r2SCAN+rVV10 predicts that Lu3ZrTe4 (Pm-3m) has a N(E) within ~0.2 eV of EF of 0.779 states/eV per atom.

DFT (PBEsol) gives TaVWN3 (Amm2, no. 38) (external pressure of 3 GPa) a N(E) within ~0.2 eV of EF of 0.394 states/eV per atom.

DFT (LDA) predicts that Ru2NbN2 (R3m, no. 160) (in the unit cell of Hf2NbN2) has a N(E) within ~0.2 eV of EF of 0.807 states/eV per atom.

DFT (PBE) predicts that PdMg (P4/mmm, no. 123) has a N(E) within ~0.2 eV of EF of 0.328 states/eV per atom and an average electron speed at the Fermi level of 7.675 10⁵ m/s.

DFT (LDA) gives NiPd (R-3m, no. 166) a N(E) within ~0.2 eV of EF of 1.633 states/eV per atom, an average electron speed at the Fermi level of 2.932 10⁵ m/s, a degree of spin polarisation around EF of -70.89 % and a largest on-site spin moment of 0.757 μ_B.

WC predicts that a two-dimensional structure of LuNbSe6 has a N(E) within ~0.2 eV of EF of 0.247 states/eV per atom.

DFT (PBE) predicts that BaHfPCl (R3m, no. 160) has a N(E) within ~0.2 eV of EF of 0.338 states/eV per atom and an average electron speed at the Fermi level of 3.076 10⁵ m/s.

rSCAN gives TiTaS4 (P-6m2, no. 187) a N(E) within ~0.2 eV of EF of 0.430 states/eV per atom.

DFT (LDA) predicts that FeCoGa2 (P2_1, no. 4) has a N(E) within ~0.2 eV of EF of 0.964 states/eV per atom, a degree of spin polarisation around EF of -29.74 % and a largest on-site spin moment of 1.847 μ_B.

DFT (PBE) predicts that FeSe (P4/nmm, no. 129) (-1.5% (001) biaxial strain) (remark: doubtful) has a N(E) within ~0.2 eV of EF of 0.785 states/eV per atom and an average electron speed at the Fermi level of 2.466 10⁵ m/s.

DFT (LDA) gives TiTaCo6 (P4/mmm, no. 123) (uniaxially strained by +2.4% along [100]) a N(E) within ~0.2 eV of EF of 1.108 states/eV per atom, a strain energy Es of 4.531 meV per atom and an axial stress under uniaxial loading (tensile positive) of 5.734 GPa.

DFT (r2SCAN) gives ordered PbGe0.6Si0.4 (Cm, no. 8) a N(E) within ~0.2 eV of EF of 0.142 states/eV per atom.

WC predicts that BaMg2Pb (P4/mmm, no. 123) has a N(E) within ~0.2 eV of EF of 0.678 states/eV per atom and an average electron speed at the Fermi level of 4.960 10⁵ m/s.

DFT (PBE) predicts that B2 FeRh (Pm-3m, no. 221) has a N(E) within ~0.2 eV of EF of 0.948 states/eV per atom, an average electron speed at the Fermi level of 3.148 10⁵ m/s, a degree of spin polarisation around EF of -79.17 % and a largest on-site spin moment of 3.124 μ_B. As measured, it has an ordered moment of 3.2 μB (CsCl type, for Fe, ferromagnetic phase, neutron diffraction).

DFT (LDA) predicts that HfTa2NbC4 (Cmmm, no. 65) (uniaxially strained by -3% along [100]) has a N(E) within ~0.2 eV of EF of 0.321 states/eV per atom.

PW91 predicts that TiMo2 (I4/mmm, no. 139) has a N(E) within ~0.2 eV of EF of 0.795 states/eV per atom.

DFT (PBEsol) predicts that Heusler YbAu2In (-0.75% (111) biaxial strain) has a N(E) within ~0.2 eV of EF of 0.372 states/eV per atom, an average electron speed at the Fermi level of 9.968 10⁵ m/s, a strain energy Es of 1.083 meV per atom and an avg. in-plane stress (+ = tension) of -1.172 GPa.

DFT (PBEsol) predicts that WGe2 (I4/mmm, no. 139) (external pressure of 1.5 GPa) has a N(E) within ~0.2 eV of EF of 0.279 states/eV per atom and an average electron speed at the Fermi level of 4.658 10⁵ m/s.

DFT (LDA) predicts that Ru3Ir (Imm2, no. 44) (+1.6% biaxial strain parallel to (100), zero out-of-plane strain) has a N(E) within ~0.2 eV of EF of 0.833 states/eV per atom and an average electron speed at the Fermi level of 5.809 10⁵ m/s.

DFT (LDA) predicts that CuCdSe2 (R3m, no. 160) has a N(E) within ~0.2 eV of EF of 0.575 states/eV per atom and an average electron speed at the Fermi level of 4.053 10⁵ m/s.

DFT (PBE) predicts that Ni2AuSn (P4/mmm) (+2.4% biaxial strain in the (001) plane) has a N(E) within ~0.2 eV of EF of 0.547 states/eV per atom, an average electron speed at the Fermi level of 3.954 10⁵ m/s, a strain energy Es of 3.978 meV per atom and an avg. in-plane stress (+ = tension) of 1.680 GPa.

DFT (PBE) gives W2MoN3 (Immm) a N(E) within ~0.2 eV of EF of 0.614 states/eV per atom.

DFT (PBEsol) gives Ni2CoPd (P4/mmm, no. 123) a N(E) within ~0.2 eV of EF of 1.126 states/eV per atom, an average electron speed at the Fermi level of 3.036 10⁵ m/s, a degree of spin polarisation around EF of -65.26 % and a largest on-site spin moment of 1.834 μ_B.

rev-vdW-DF2 predicts that Si4C3Ge (P3m1) has a N(E) within ~0.2 eV of EF of 0.216 states/eV per atom.

BLYP gives Co2Ag2Al3 (Cm, no. 8) (uniaxially strained by +2% along [001]) a N(E) within ~0.2 eV of EF of 0.477 states/eV per atom.

DFT (PBE) gives C54-TiSi2 (uniaxially strained by +2% along [001]) a N(E) within ~0.2 eV of EF of 0.380 states/eV per atom.

DFT (LDA) gives Cd3S2Se (P-3m1) a N(E) within ~0.2 eV of EF of 0.196 states/eV per atom.

DFT (PBE) predicts that BaMg2Pb2 (P4/nmm, no. 129) (+1.5% biaxial strain parallel to (001), zero out-of-plane strain) (remark: doubtful) has a N(E) within ~0.2 eV of EF of 0.272 states/eV per atom.

DFT (PBEsol) gives Ni6GaAl (P4/mmm) (+2% biaxial strain in the (001) plane, other dimensions held) a N(E) within ~0.2 eV of EF of 0.935 states/eV per atom, a degree of spin polarisation around EF of -44.22 %, a largest on-site spin moment of 0.266 μ_B and an avg. in-plane stress (+ = tension) of 7.874 GPa.

AM05 predicts that NaCl-type ScS has a N(E) within ~0.2 eV of EF of 0.509 states/eV per atom and an average electron speed at the Fermi level of 7.526 10⁵ m/s.

DFT (r2SCAN) predicts that YNbCoAu (Amm2, no. 38) (uniaxially strained by +0.75% along [001]) has a N(E) within ~0.2 eV of EF of 0.462 states/eV per atom, an average electron speed at the Fermi level of 3.846 10⁵ m/s, a strain energy Es of 0.071 meV per atom and an axial stress under uniaxial loading (tensile positive) of 0.299 GPa.

DFT (PBEsol) gives HfSeN2S (I-4m2, no. 119) a N(E) within ~0.2 eV of EF of 0.548 states/eV per atom.